Calculated properties

| formula | space group | system | experiment | theory | remark | result |
|---|---|---|---|---|---|---|
| cubic gallium arsenide | - | - | band gap = 1.42 eV (300 K, bulk) | GW (G₀W₀@PBE) | - | calculated E_gap 1.36 eV |
| W2GeSi3 | Pm | -3% uniaxial strain parallel to [001] | - | r²SCAN | - | electronic DOS in a window of about ±0.4 eV centered on the Fermi energy 0.121 states/eV per atom; E_strain 19.76 meV/atom; uniaxial tensile stress (negative in compression) -15.73 GPa |
| trinickel aluminide (Ni3Al) | Fm-3m | - | - | WC | - | mean atomic volume 11.1 Å^3/atom |
| KHAs2O6 | P21/c | +3.6% biaxial strain in the (100) plane, other dimensions held | - | HSE06@PBE | - | calculated E_gap 4.38 eV |
| copper(I) sulfide (Cu2S) | Pn-3m | - | Cu2S (γ): smallest direct gap = 1.7 eV (film, 300 K, transmission and reflection) | HSE06+D4 | - | calculated lowest direct bandgap 2.569 eV |
| HfPtSe4 | P2/m | under biaxial strain of -1.5% in the (100) plane | - | rev-vdW-DF2 | - | E_strain 3.957 meV/atom; average in-plane stress (tensile positive) -1.795 GPa |
| GeSiCSn | Pmm2 | - | - | GGA-PBEsol | - | longest center-to-vertex distance in the C coordination polyhedron 1.901 angstrom |
| GaAl2P3 | P3m1 | - | - | GFN1-xTB (tight binding) | - | elastic constant C44 32.64 GPa; ν_VRH 0.267; HV (empirical estimate) 5.571 GPa; speed of sound (longitudinal, polycrystalline) 6.487 km s⁻¹; S-wave velocity of the polycrystalline material 3.660 km s⁻¹; θD^el 434.1 K |
| vanadium trialuminide (VAl3) | I4/mmm | in the TiAl3 lattice | - | GGA-PBEsol | - | electronic DOS in a window of about ±0.2 eV centered on the Fermi energy 0.242 states/eV per atom; Fermi velocity averaged over the Fermi surface 2.046 10⁵ m/s |
| TiSiC2 | P63mc | +2% (0001) biaxial strain, out-of-plane dimension fixed | - | r²SCAN | - | calculated lowest direct bandgap 1.347 eV |
| In2MnF4 | I4/mmm | - | - | GGA-PBEsol | - | electron effective mass 0.39 m_0 |
| Fe2Se3O9 | P63/m | -1.5% uniaxial strain parallel to [0001] | - | r²SCAN | not the ground state | net magnetic moment μ 0.71 μB per atom |
| ScHF | F-43m | - | - | GGA-PBE | without LO-TO splitting | maximum zone-center phonon frequency (no LO-TO splitting) 966 cm⁻¹ |
| TiSO5 | Pnma | under biaxial strain of +0.8% in the (001) plane | - | GGA-PBEsol | - | longest center-to-vertex distance in the S coordination polyhedron 1.483 angstrom; strain along the (001) plane normal -0.747 % |
| Si2GeP4 | P21/m | +1.5% uniaxial strain parallel to [001] | - | r²SCAN | doubtful: the gap is so narrow that the bands may be crossed or inverted | calculated lowest direct bandgap 0.086 eV |
| CoPd3Ge2Si2 | Pm | - | - | DFT-LDA | - | mean atomic volume 14.1 Å^3/atom |
| P-copper tungsten sulfide | - | under biaxial strain of +1.5% in the (001) plane | - | PBE+D3(BJ) | - | static dielectric constant ε0 6.6 |
| CoAg | P2/m | - | - | MACE-MPA-0 (machine-learned potential) | - | bulk modulus B0 128 GPa |
| CoNi4Al5 | P4/mmm | - | - | GGA-PBEsol | - | mean atomic volume 11.6 Å^3/atom |
| CuAu-ordered InGaSb2 | P-4m2 | - | - | GGA-PBE | without LO-TO splitting | maximum zone-center phonon frequency (no LO-TO splitting) 188 cm⁻¹ |
| In6WO12 | R-3 | -0.5% uniaxial strain parallel to [1-100] | - | PW91 | - | calculated lowest direct bandgap 2.157 eV |
| WMo3N4 | P63mc | under biaxial strain of +2% in the (0001) plane | - | r²SCAN | - | electronic DOS in a window of about ±0.4 eV centered on the Fermi energy 0.360 states/eV per atom; average in-plane stress (tensile positive) 10.72 GPa |
| Ru5Pt3Ag2 | Cmmm | - | - | GGA-PBE | - | mean atomic volume 15.1 Å^3/atom |
| HfVO4 | Pmc21 | - | - | DFT-LDA | - | longest center-to-vertex distance in the Hf coordination polyhedron 2.090 angstrom |
| Mg2CdZnSe4 | Pm | - | - | r2SCAN+D3(BJ) | - | directionally averaged hole effective mass (harmonic mean) 0.456 m_0 |
| HfZr3O8 | C222 | - | - | GGA-PBEsol | - | mean atomic volume 14.1 Å^3/atom |
| SnWS4 | P-6m2 | - | - | PBE+D3(BJ) | doubtful: the cell is unstable against strain in DFT | elastic constant C11 193.2 GPa; elastic constant C12 57.77 GPa; elastic constant C13 8.51 GPa; elastic constant C33 50.88 GPa; elastic constant C44 -11.47 GPa |
| Y4As2Se3 | P-6m2 | - | - | GGA-PBEsol | - | elastic constant C44 16.74 GPa; ν_VRH 0.331; speed of sound (longitudinal, polycrystalline) 4.224 km s⁻¹; S-wave velocity of the polycrystalline material 2.124 km s⁻¹; θD^el 237.5 K |
| CaSrF4 | P4/nmm | - | - | PBE+D3(BJ) | - | ΔEf -3.70 eV atom⁻¹ |
| H2FeO2 | - | isolated sheet, +0.5% equibiaxial in-plane strain | - | DFT-LDA | - | net magnetic moment μ 0.80 μB per atom |
| manganese(II) pyrophosphate (Mn2P2O7) | P21/c | - | - | DFT-LDA | not the ground state | ΔEf -2.19 eV atom⁻¹ |
| Hf3As2S3 | P-62m | - | - | GGA-PBE | - | electronic DOS in a window of about ±0.2 eV centered on the Fermi energy 0.157 states/eV per atom |